Relaxed structures from a DFT study of these cases:
- an O vacancy with added F near the interface of amorphous ZrO2 on amorphous Al2O3
- an O vacancy near the interface of amorphous ZrO2 on amorphous Al2O3

They can include metastable forms and reference structures, such as a clean host or a free molecule. Learned potentials proposed many of the starting structures, and made any amorphous part.

A periodic cell (Al52FO157Zr40, charge +1), relaxed in HSE06:
250
Lattice="11 0 0 0 11 0 0 0 23.5601" pbc="T T T"
Al 3.322 7.116 0.046
O 0.745 4.483 0.125
Zr 0.068 6.528 0.125
Zr 4.65 2.236 0.416
Zr 1.161 9.45 0.379
O 9.651 3.063 0.503
O 3.761 5.393 0.532
O 7.197 7.256 0.49
O 2.353 0.139 0.568
Zr 8.157 1.806 0.798
Zr 4.54 9.964 0.995
O 10.154 8.227 1.092
Zr 8.132 8.876 1.1
O 1.701 7.549 1.205
O 4.437 7.74 1.378
O 7.487 4.96 1.536
O 8.617 10.953 1.456
O 0.896 1.899 1.662
O 6.356 9.773 1.741
Zr 5.382 5.725 1.861
O 4.41 1.074 1.996
O 5.051 3.655 1.976
O 10.312 5.797 2.086
Zr 0.057 3.762 2.157
O 0.842 9.777 2.375
O 7.064 1.681 2.635
O 3.41 9.866 2.649
Zr 2.126 0.555 2.743
Zr 10.835 7.889 3.05
O 1.635 4.243 3.116
Zr 3.14 7.905 3.179
O 8.534 8.97 3.183
Zr 8.349 5.3 3.313
Zr 7.467 10.804 3.339
O 4.053 6.107 3.365
O 6.747 6.653 3.361
O 9.516 3.522 3.548
Zr 5.179 2.406 3.601
O 1.501 6.93 3.722
O 3.29 1.593 4.108
O 7.023 3.987 4.248
O 9.461 6.868 4.314
O 0.991 0.73 4.478
O 8.953 0.527 4.591
O 4.416 3.95 4.639
Zr 2.618 5.092 4.612
O 6.288 9.693 4.57
Zr 7.492 7.931 4.868
O 0.129 8.85 4.866
Zr 8.361 2.517 5.093
O 3.61 8.413 5.058
O 6.409 1.596 5.189
Zr 10.592 10.64 5.506
O 1.861 3.465 5.695
Zr 5.802 4.778 5.939
O 7.46 6.078 5.853
Zr 2.354 1.461 5.965
O 8.943 8.892 6.042
O 1.376 6.009 6.108
Zr 10.533 7.224 6.238
Zr 4.789 9.475 6.206
O 4.15 0.441 6.272
O 10.08 2.295 6.346
O 9.991 5.23 6.366
O 3.992 5.883 6.423
O 7.601 3.499 6.728
O 6.507 8.425 6.676
O 1.334 10.881 6.791
O 4.796 3.26 7.099
Zr 0.589 4.158 7.116
Zr 5.773 1.463 7.337
O 7.844 0.853 7.507
O 0.925 8.141 7.484
O 9.964 10.573 7.55
Zr 2.722 6.919 7.608
Zr 7.847 9.75 7.603
Zr 8.323 5.219 7.688
O 1.425 2.385 7.947
O 3.689 8.781 7.932
O 6.286 5.325 7.971
O 9.334 7.088 8.007
O 5.828 10.447 7.955
Zr 9.607 1.66 8.224
O 9.894 3.881 8.537
O 1.489 5.441 8.496
Zr 0.763 9.922 8.503
O 3.849 1.02 8.843
Zr 4.933 4.192 8.918
O 6.071 2.406 9.143
O 3.995 6.084 9.387
O 0.019 0.744 9.539
O 8.332 9.335 9.484
Zr 4.298 10.109 9.531
Zr 2.211 1.805 9.761
O 3.155 3.672 9.803
O 8.212 5.506 9.89
O 2.183 10.422 9.875
Zr 9.485 7.506 10.02
O 8.96 2.148 10.105
O 5.742 8.569 10.144
O 0.003 8.791 10.09
O 2.216 7.45 10.273
Zr 2.083 5.391 10.439
O 5.79 0.054 10.699
O 0.801 3.765 10.671
Zr 9.662 3.995 10.661
O 5.743 4.167 10.842
Zr 4.441 7.285 11.029
Zr 5.623 2.023 11.111
O 10.598 6.085 11.088
Zr 7.204 9.68 11.201
Al 7.039 5.226 11.269
Zr 10.192 0.826 11.478
O 3.727 1.699 11.461
O 3.666 9.109 11.452
O 8.448 7.951 11.65
Zr 1.57 8.977 11.602
O 1.3 1.46 11.749
O 8.221 0.344 11.937
O 6.265 6.59 12.062
O 10.183 2.716 12.249
O 8.28 4.437 12.21
O 3.236 5.971 12.163
O 10.96 10.123 12.326
Al 0.894 3.183 12.38
Al 2.754 1.248 12.903
O 6.465 2.132 12.938
Al 10.77 6.29 12.882
O 1.124 7.463 13.016
Al 7.516 7.397 13.134
O 0.653 4.788 13.218
O 6.875 9.133 13.161
O 2.118 10.487 13.393
Al 8.104 1.367 13.51
O 2.21 2.908 13.558
O 9.088 6.338 13.669
O 4.235 0.661 13.836
O 9.821 0.775 13.844
Al 2.759 6.599 13.793
Al 8.423 4.577 14.08
O 3.546 8.199 14.148
Al 0.324 10.699 14.081
F 6.644 4.654 14.201
Al 5.615 1.549 14.4
O 8.635 2.855 14.442
Al 3.573 10.026 14.431
O 4.415 5.889 14.626
O 7.026 0.493 14.712
Al 6.842 9.733 14.836
Al 1.521 4.07 14.856
O 6.779 7.301 14.876
O 0.841 1.2 15.101
Al 10.205 2.128 15.098
O 1.978 5.809 15.239
Al 4.913 7.562 15.182
Al 5.336 4.644 15.366
O 5.181 9.5 15.437
O 10.804 9.644 15.396
O 5.222 2.864 15.535
O 10.826 3.825 15.491
O 8.214 9.175 15.798
O 8.425 5.217 15.946
O 3.037 10.767 15.954
Al 8.206 7.302 16.069
Al 2.186 1.317 16.232
O 2.395 3.175 16.174
O 9.983 7.08 16.365
O 9.593 1.208 16.482
Al 9.314 10.405 16.535
Al 10.227 5.181 16.601
Al 0.057 8.454 16.68
O 4.364 7.364 16.847
Al 2.231 6.225 16.988
O 5.85 4.892 17.072
Al 4.354 10.3 17.161
O 5.262 0.762 17.341
Al 5.492 2.426 17.311
O 1.629 7.904 17.326
O 7.233 2.845 17.519
Al 7.652 4.649 17.497
O 0.697 5.486 17.532
Al 8.476 1.634 17.743
O 7.375 7.158 17.668
O 10.346 9.691 17.809
O 8.014 10.948 17.811
O 2.472 1.526 17.937
Al 2.53 3.366 17.966
Al 5.64 7.635 18.001
O 9.557 4.352 18.087
O 3.189 5.171 18.055
O 5.568 9.364 18.198
O 2.993 10.053 18.389
O 4.397 3.163 18.58
Al 4.896 4.984 18.639
Al 2.144 8.639 18.865
Al 6.935 10.188 18.931
O 1.158 3.532 19.13
Al 0.134 5.034 19.217
O 7.608 5.098 19.243
O 9.102 2.036 19.308
Al 2.682 0.484 19.441
O 5.329 6.586 19.36
Al 10.695 10.362 19.415
Al 8.019 6.924 19.459
O 0.857 0.613 19.743
O 9.753 6.798 19.651
O 7.683 8.798 19.732
Al 8.802 3.813 19.763
O 0.68 8.961 19.819
O 1.137 6.216 20.152
O 3.053 7.905 20.157
O 6.705 0.399 20.276
Al 0.997 2.291 20.381
O 5.34 4.424 20.441
O 2.75 1.98 20.46
Al 3.974 3.196 20.569
Al 0.018 7.524 20.585
O 9.45 10.769 20.569
Al 8.26 1.262 20.717
O 10.253 4.195 20.722
O 3.762 10.614 20.748
Al 2.703 6.291 20.986
O 7.829 3.024 21.052
Al 5.722 6.065 21.168
O 7.288 6.92 21.199
O 2.986 4.509 21.328
Al 5.279 0.269 21.435
Al 7.265 8.659 21.449
Al 3.977 8.862 21.367
O 5.063 2.214 21.59
O 5.675 9.343 21.709
Al 6.373 3.449 21.838
O 4.33 6.938 21.922
O 0.458 2.382 22.091
O 0.055 8.029 22.289
Al 9.539 10.615 22.318
O 8.477 0.999 22.493
Al 10.36 3.825 22.539
O 6.369 5.056 22.596
O 1.967 6.328 22.638
O 8.416 9.29 22.633
O 9.44 5.471 22.924
O 3.142 8.918 23.032
Al 2.504 4.528 23.096
O 0.074 10.922 23.078
O 5.12 0.351 23.214
O 2.779 2.759 23.431
Al 1.287 1.514 23.482
O 6.59 2.679 23.497
Al 7.767 5.705 23.464

A periodic cell (Al52O158Zr40), relaxed in r2SCAN:
250
Lattice="11 0 0 0 11 0 0 0 23.5601" pbc="T T T"
Al 3.318 7.115 0.022
O 0.745 4.485 0.103
Zr 0.067 6.532 0.114
Zr 4.651 2.268 0.407
Zr 1.161 9.448 0.36
O 2.367 0.137 0.549
O 9.654 3.078 0.49
O 3.751 5.39 0.511
O 7.155 7.242 0.518
Zr 8.159 1.812 0.798
Zr 4.532 9.971 0.965
O 10.148 8.235 1.085
Zr 8.118 8.878 1.114
O 1.718 7.54 1.194
O 4.437 7.752 1.343
O 7.511 4.944 1.53
O 8.624 10.951 1.464
O 0.889 1.888 1.646
O 6.345 9.782 1.748
Zr 5.4 5.755 1.825
O 4.394 1.098 1.988
O 5.061 3.679 1.963
Zr 0.057 3.757 2.146
O 10.314 5.8 2.082
O 0.859 9.762 2.382
O 7.051 1.69 2.614
O 3.433 9.881 2.649
Zr 2.136 0.566 2.748
O 1.666 4.238 3.069
Zr 10.818 7.888 3.051
Zr 3.119 7.913 3.155
O 8.529 8.97 3.195
Zr 8.341 5.285 3.328
O 4.055 6.125 3.345
O 6.735 6.654 3.346
Zr 7.438 10.819 3.358
Zr 5.179 2.419 3.592
O 9.523 3.507 3.552
O 1.485 6.906 3.712
O 3.292 1.609 4.114
O 7.002 3.965 4.245
O 9.451 6.859 4.316
O 0.99 0.735 4.482
O 8.961 0.52 4.577
O 4.396 3.962 4.63
Zr 2.6 5.11 4.599
O 6.253 9.672 4.568
Zr 7.47 7.923 4.87
O 0.136 8.839 4.877
Zr 8.364 2.503 5.103
O 3.555 8.413 5.055
O 6.418 1.542 5.151
Zr 10.594 10.634 5.518
O 1.836 3.469 5.659
O 7.449 6.056 5.835
Zr 5.766 4.793 5.94
Zr 2.36 1.468 5.992
O 8.925 8.893 6.034
O 1.344 6.006 6.11
Zr 10.505 7.208 6.244
Zr 4.761 9.459 6.205
O 4.154 0.43 6.253
O 10.089 2.281 6.341
O 9.949 5.205 6.355
O 3.972 5.897 6.41
O 7.561 3.46 6.745
O 6.48 8.387 6.688
O 1.349 10.866 6.799
O 4.756 3.244 7.091
Zr 0.569 4.144 7.102
Zr 5.777 1.457 7.327
O 7.847 0.827 7.472
O 0.897 8.123 7.499
Zr 2.691 6.915 7.645
Zr 7.835 9.718 7.622
O 9.969 10.547 7.569
Zr 8.294 5.198 7.718
O 1.442 2.383 7.923
O 3.651 8.79 7.939
O 6.253 5.332 7.971
O 9.291 7.085 8.006
O 5.823 10.439 7.952
Zr 9.595 1.639 8.232
O 9.871 3.857 8.528
O 1.45 5.42 8.506
Zr 0.778 9.902 8.523
O 3.847 1.027 8.812
Zr 4.914 4.17 8.931
O 6.093 2.4 9.136
O 3.98 6.075 9.368
O 0.039 0.758 9.536
O 8.345 9.333 9.506
Zr 4.297 10.109 9.541
Zr 2.201 1.8 9.769
O 3.134 3.682 9.818
O 8.181 5.487 9.913
O 2.19 10.431 9.904
Zr 9.47 7.481 10.043
O 8.92 2.106 10.104
O 5.748 8.562 10.093
O 10.981 8.802 10.111
O 2.183 7.458 10.216
Zr 2.035 5.399 10.471
O 5.803 0.041 10.692
O 0.794 3.717 10.665
Zr 9.658 3.965 10.662
O 5.722 4.152 10.865
Zr 4.475 7.26 11.007
Zr 5.655 2.011 11.124
O 10.63 6.067 11.083
Zr 7.2 9.65 11.227
O 3.742 1.686 11.444
Al 7.02 5.173 11.376
Zr 10.194 0.78 11.481
O 3.682 9.084 11.457
Zr 1.574 8.953 11.625
O 8.452 7.924 11.681
O 1.315 1.432 11.763
O 8.234 0.298 11.964
O 6.254 6.622 12.025
O 8.36 4.409 12.189
O 3.224 5.992 12.161
O 10.188 2.659 12.256
Al 0.895 3.151 12.384
O 10.97 10.094 12.352
Al 2.78 1.243 12.9
O 6.516 2.092 12.93
Al 10.746 6.27 12.901
O 1.113 7.446 13.019
O 0.652 4.766 13.2
Al 7.488 7.344 13.181
O 6.851 9.11 13.176
O 2.135 10.492 13.403
Al 8.13 1.339 13.541
O 2.235 2.908 13.551
O 9.079 6.344 13.688
O 4.274 0.651 13.809
Al 2.777 6.604 13.813
O 9.831 0.741 13.877
O 6.627 4.748 14.042
Al 8.312 4.548 14.097
Al 0.348 10.699 14.096
O 3.533 8.225 14.168
Al 5.644 1.555 14.398
Al 3.591 10.043 14.44
O 8.657 2.83 14.467
O 7.036 0.468 14.737
O 4.352 5.917 14.672
Al 1.53 4.083 14.849
O 6.751 7.372 14.931
Al 6.846 9.696 14.861
O 0.862 1.216 15.095
Al 10.222 2.134 15.112
Al 5.427 4.652 15.229
O 1.934 5.832 15.234
Al 4.888 7.565 15.215
O 10.841 9.647 15.411
O 5.22 2.844 15.534
O 10.85 3.823 15.508
O 5.176 9.518 15.48
O 8.248 9.176 15.808
O 8.446 5.239 15.989
O 3.064 10.817 15.953
Al 8.217 7.291 16.083
Al 2.2 1.351 16.23
O 2.41 3.202 16.172
O 9.998 7.085 16.382
O 9.636 1.213 16.509
Al 9.331 10.412 16.539
Al 10.244 5.185 16.605
Al 0.068 8.453 16.687
O 4.318 7.381 16.883
O 5.843 4.887 17.047
Al 2.264 6.247 16.979
Al 4.368 10.325 17.165
Al 5.499 2.45 17.297
O 1.639 7.917 17.325
O 5.282 0.777 17.426
O 7.25 2.852 17.528
Al 7.628 4.657 17.484
O 0.727 5.495 17.528
Al 8.495 1.642 17.747
O 7.364 7.187 17.678
O 10.348 9.685 17.821
O 8.023 10.958 17.81
O 2.477 1.551 17.939
Al 2.537 3.394 17.96
Al 5.626 7.648 18.009
O 9.607 4.356 18.115
O 3.191 5.192 18.082
O 5.556 9.373 18.218
O 2.994 10.072 18.378
O 4.397 3.174 18.587
Al 4.907 4.995 18.615
Al 2.158 8.652 18.852
Al 6.925 10.214 18.922
O 1.176 3.538 19.138
Al 0.151 5.032 19.198
O 7.622 5.114 19.231
O 9.123 2.041 19.317
Al 2.693 0.498 19.432
O 5.338 6.59 19.365
Al 10.704 10.366 19.415
Al 8.014 6.948 19.452
O 0.864 0.62 19.736
O 9.742 6.851 19.652
O 7.667 8.822 19.738
Al 8.82 3.829 19.754
O 0.709 8.98 19.828
O 1.132 6.23 20.14
O 3.075 7.906 20.132
O 6.715 0.414 20.282
Al 1.005 2.292 20.376
O 5.367 4.427 20.439
O 2.756 1.979 20.476
Al 3.99 3.198 20.54
Al 0.023 7.546 20.578
O 9.458 10.767 20.572
Al 8.274 1.272 20.72
O 10.264 4.223 20.724
O 3.776 10.62 20.74
Al 2.707 6.293 20.953
O 7.853 3.043 21.06
Al 5.724 6.071 21.166
O 7.291 6.925 21.209
O 2.997 4.513 21.303
Al 5.288 0.29 21.433
Al 3.984 8.867 21.352
Al 7.262 8.667 21.451
O 5.074 2.22 21.574
O 5.674 9.35 21.738
Al 6.379 3.464 21.823
O 4.334 6.944 21.914
O 0.447 2.381 22.079
O 0.063 8.062 22.287
Al 9.538 10.608 22.32
O 8.474 0.992 22.493
Al 10.357 3.833 22.522
O 6.353 5.065 22.609
O 1.964 6.334 22.608
O 8.417 9.28 22.64
O 9.432 5.488 22.912
O 3.127 8.919 23.003
Al 2.499 4.53 23.07
O 0.071 10.939 23.079
O 5.149 0.376 23.214
O 2.766 2.761 23.412
Al 1.288 1.508 23.464
O 6.601 2.699 23.484
Al 7.764 5.709 23.461
